When orthorhombic CsNa5P2 [Immm] is calculated with LAK, the V/N is 30.6 Å3/atom. When orthorhombic BaCdS2 [Pnma] is calculated with r2SCAN, the mass density is 4.77 g/cc, the energy relative to competing phases is 17 meV atom⁻¹ and the cohesive energy (E_coh) is 3.87 eV per atom.